Si-O bond-breaking step in wet etching of Al silicate by aqueous HF₂⁻ (cluster model Si(OH)₃-OAl(OH)₂(H₂O)), explicit solvation by 3 further H2O, 1 mol dm⁻³ etchant, by an associative mechanism
functional: LC-ωPBE-D3(BJ)/SMD//B3LYP-D4
remark: this method missed its lab check; includes the metal's uptake of water; the metal may hold too few waters; forms with a further bridge, which can be much lower, were left out
Gibbs energy of the product complex relative to the separated reactants (25 °C): -7.7 kJ/mol

Si-O bond breaking by H₂O₂(aq), without O-O scission, in SiO₂ modeled as a Si(OH)₃-OSi(OH)₃ cluster, explicit solvation by 3 further H2O, 1 mol dm⁻³ etchant, by an associative mechanism
functional: ωB97M-V/C-PCM//B3LYP-D4
remark: this method missed its lab check
Gibbs energy of the product complex relative to the separated reactants (25 °C): 44.5 kJ/mol

the aqueous cleavage of the Ge-O bond of Ge(OH)3-OSi(OH)3 (a cluster model of SiGe's oxide) by H3PO4, 3 further explicit waters, etchant at 1 mol/L, associative path
functional: r²SCAN-D4/SMD//B3LYP-D4
remark: this method missed its lab check
Gibbs energy of the product complex relative to the separated reactants (25 °C): 2.0 kJ/mol

Ge-O bond breaking by H₂O₂(aq), without O-O scission, in GeO₂ modeled as a Ge(OH)₂F-OGe(OH)₃ cluster, explicit solvation by 3 further H2O, 1 mol dm⁻³ etchant, by an associative mechanism
functional: r²SCAN-D4/SMD//B3LYP-D4
remark: this method missed its lab check
Gibbs energy of the product complex relative to the separated reactants (25 °C): 11.3 kJ/mol

Si-O bond breaking by HF(aq) plus H₃O⁺(aq) in SiO₂ modeled as a Si(OSiH₃)₂(OCH₃)-OSiH₃ cluster, 1 M pre-complexed etchant, +3 explicit H2O, associative route
functional: LC-ωPBE-D3(BJ)/SMD//B3LYP-D4
remark: this method missed its lab check
Gibbs energy of the product complex relative to the separated reactants (25 °C): 24.3 kJ/mol

the aqueous cleavage of the Ge-Si bond of Ge(SiH3)(OH)2-SiH3 (a cluster model of SiGe) by NH2O⁻, 3 further explicit waters, etchant at 1 mol/L, associative path
functional: PBE0-D3(BJ)/SMD//B3LYP-D4
remark: this method missed its lab check
Gibbs energy of the product complex relative to the separated reactants (25 °C): -8.1 kJ/mol

aqueous cleavage of the Si-P bond of SiH2(OH)-PH2 (a cluster model of phosphorus-doped silicon) by F⁻, explicit solvation by 3 further H2O, 1 mol dm⁻³ etchant, by an associative mechanism
functional: ωB97M-V/C-PCM//B3LYP-D4
remark: this method missed its lab check
Gibbs energy of the product complex relative to the separated reactants (25 °C): -46.3 kJ/mol

reaction SiH₂(OH)-SiH(SiH₃)₂ + HF (Si-Si cleavage, aqueous, Si cluster model), explicit solvation by 3 further H2O, 1 mol dm⁻³ etchant, by an associative mechanism
functional: ωB97M-V/C-PCM//B3LYP-D4
remark: this method missed its lab check
Gibbs energy of the product complex relative to the separated reactants (25 °C): -89.8 kJ/mol

the aqueous cleavage of the Si-Si bond of Si(OH)2-Si on an edge of a ten-atom cage cut from silicon and capped with H, as on a (100) face (a cluster model of silicon) by HF2⁻, 3 further explicit waters, etchant at 1 mol/L, associative path
functional: ωB97M-V/SMD//B3LYP-D4
remark: this method missed its lab check
Gibbs energy of the product complex relative to the separated reactants (25 °C): -84.0 kJ/mol

HF₂⁻-induced splitting of the Si–N bond of the water-solvated silicon nitride cluster Si(NH₂)F₂-N(SiH₃)₂, explicit solvation by 3 further H2O, 1 mol dm⁻³ etchant, by an associative mechanism
functional: ωB97M-V/SMD//B3LYP-D4
remark: this method missed its lab check
Gibbs energy of the product complex relative to the separated reactants (25 °C): -104.0 kJ/mol

aqueous-phase scission of the silicon–oxygen bond in Si(OH)₂F-OSi(OH)₃ (a molecular model for SiO₂) by HF, explicit solvation by 3 further H2O, 1 mol dm⁻³ etchant, by an associative mechanism
functional: ωB97M-V/SMD//B3LYP-D4
remark: this method missed its lab check
Gibbs energy of the product complex relative to the separated reactants (25 °C): 14.7 kJ/mol

Si–O bond cleavage in Si(OSiH₃)₃-OH (SiO₂ cluster model) by HF₂⁻ and NH₄⁺ in aqueous solution, 1 M pre-complexed etchant, +3 explicit H2O, associative route
functional: LC-ωPBE-D3(BJ)/SMD//B3LYP-D4
remark: this method missed its lab check
Gibbs energy of the product complex relative to the separated reactants (25 °C): 11.5 kJ/mol

cleavage of the Si-N bond in Si(OH)₃-N(SiH₃)₂ (Si3N4 cluster model) by aqueous F⁻ in the presence of NH₄⁺, 1 M pre-complexed etchant, +3 explicit H2O, associative route
functional: ωB97M-V/SMD//B3LYP-D4
remark: this method missed its lab check
Gibbs energy of the product complex relative to the separated reactants (25 °C): 2.5 kJ/mol

the aqueous cleavage of the Si-N bond of Si(NH2)2(OH)-NHSiH3 (a cluster model of silicon nitride) by HF with H3PO4, 3 further explicit waters, etchant at 1 mol/L, its parts already together, associative path
functional: PBE0-D3(BJ)/SMD//B3LYP-D4
remark: this method missed its lab check
Gibbs energy of the product complex relative to the separated reactants (25 °C): -121.4 kJ/mol

HF₂⁻-induced splitting of the Si–N bond of the water-solvated silicon nitride cluster Si(OH)₂F-NHSiH₃, explicit solvation by 3 further H2O, 1 mol dm⁻³ etchant, by an associative mechanism
functional: ωB97M-V/SMD//B3LYP-D4
remark: this method missed its lab check
Gibbs energy of the product complex relative to the separated reactants (25 °C): -41.8 kJ/mol

the aqueous cleavage of the Y-O bond of Y(OH)2(H2O)-OSi(OH)3 (a cluster model of a silicate of Y) by HF, 3 further explicit waters, etchant at 1 mol/L, a path on which the metal first binds the new group
functional: PBE0-D3(BJ)/SMD//B3LYP-D4
remark: this method missed its lab check; includes the metal's uptake of water; the metal may hold too few waters; forms with a further bridge, which can be much lower, were left out
Gibbs energy of the product complex relative to the separated reactants (25 °C): -74.9 kJ/mol

the aqueous cleavage of the Si-Sn bond of SiH3-SnH3 (a cluster model of SiGeSn) by HF2⁻, 3 further explicit waters, etchant at 1 mol/L, associative path
functional: ωB97M-V/C-PCM//B3LYP-D4
remark: this method missed its lab check
Gibbs energy of the product complex relative to the separated reactants (25 °C): -48.4 kJ/mol

aqueous cleavage of the Si-F bond of Si(OSiH3)3-F (a cluster model of fluorinated SiO2) by water (helped by F⁻), explicit solvation by 3 further H2O, 1 mol dm⁻³ etchant, by an associative mechanism
functional: ωB97M-V/SMD//B3LYP-D4
remark: this method missed its lab check
Gibbs energy of the product complex relative to the separated reactants (25 °C): 23.9 kJ/mol

the aqueous cleavage of the Si-N bond of Si(OSiH3)3-NHSiH3 (a cluster model of silicon oxynitride) by HF2⁻, 3 further explicit waters, etchant at 1 mol/L, associative path
functional: ωB97M-V/SMD//B3LYP-D4
remark: this method missed its lab check
Gibbs energy of the product complex relative to the separated reactants (25 °C): -25.1 kJ/mol

SiF₃–OSi(OH)₃ + H2O (aqueous Si–O cleavage assisted by H₂SO₄, SiO₂ cluster model), 1 M pre-complexed etchant, +3 explicit H2O, associative route
functional: ωB97M-V/C-PCM//B3LYP-D4
remark: this method missed its lab check
Gibbs energy of the product complex relative to the separated reactants (25 °C): 38.0 kJ/mol

the aqueous cleavage of the Si-O bond of Si(OH)3-OZr(OH)3 (a cluster model of a silicate of Zr) by HF2⁻, 3 further explicit waters, etchant at 1 mol/L, associative path
functional: LC-ωPBE-D3(BJ)/SMD//B3LYP-D4
remark: this method missed its lab check; includes the metal's uptake of water; the metal may hold too few waters; forms with a further bridge, which can be much lower, were left out
Gibbs energy of the product complex relative to the separated reactants (25 °C): -28.3 kJ/mol

acid hydrolysis of the B-O bond in B(OH)F-OSi(OH)₃ (a borosilicate glass cluster model) with H₃O⁺ in aqueous solution, explicit solvation by 3 further H2O, 1 mol dm⁻³ etchant, by an associative mechanism
functional: ωB97M-V/SMD//B3LYP-D4
remark: this method missed its lab check; probably too high, as the hydronium must stay beside the bond
Gibbs energy of the product complex relative to the separated reactants (25 °C): 36.6 kJ/mol

aqueous cleavage of the In-O bond of [In(OH)3-OSi(OH)3]⁻ (a cluster model of a silicate of In) by F⁻, 3 additional explicit H₂O, etchant at 1 mol L⁻¹, path starting with binding of the new group at the metal center
functional: r²SCAN-D4/SMD//B3LYP-D4
remark: this method missed its lab check; continuum solvation is poor at so high a charge; includes the metal's uptake of water; the metal may hold too few waters; forms with a further bridge, which can be much lower, were left out
Gibbs energy of the product complex relative to the separated reactants (25 °C): 2.1 kJ/mol

aqueous cleavage of the Si-H bond of Si-H on the dimer of a nine-atom cage cut from Si(100) and capped with H (a cluster model of silicon) by F⁻, explicit solvation by 3 further H2O, 1 mol dm⁻³ etchant, by an associative mechanism
functional: PBE0-D3(BJ)/SMD//B3LYP-D4
remark: this method missed its lab check
Gibbs energy of the product complex relative to the separated reactants (25 °C): 6.8 kJ/mol